HSE06 gives a Zn(Mg) center in GaPt2Mg [I4/mmm] (substituted fraction x = 1/8) a DOS near EF (about ±0.4 eV) of 0.195 states/eV per atom. LDA gives a (11-20)-oriented surface of InCdRbCl6 [P312] (13.3 Å thick film) a calculated electronic band gap of 3.0 eV. SCAN gives CSi7 [P-4m2] a DOS near EF (about ±0.4 eV) of 0.049 states/eV per atom. PBEsol gives the (100) surface of Zr2VSi2 [P4/mbm] (6.6 Å film) a DOS near EF (about ±0.2 eV) of 0.802 states/eV per atom, a spin polarization ratio near the Fermi energy of -3.05 % and a highest spin moment of any atom of 1.598 μB. r²SCAN predicts that Au4Nb [I4/m] has a volume of 17 Å³/atom. LDA predicts that Ga4Cu4InMg15 [C2] has a DOS near EF (about ±0.4 eV) of 0.369 states/eV per atom. optPBE-vdW gives a Zr(Hf) center (site 2 of 4) in Hf4S3Se4Te [P3m1] (25% Zr doping) a DOS near EF (about ±0.4 eV) of 0.217 states/eV per atom. vdW-DF3-opt1 predicts that the (100) surface of MoPd2 [Cmcm] (16.4 Å film) has a DOS near EF (about ±0.2 eV) of 0.898 states/eV per atom.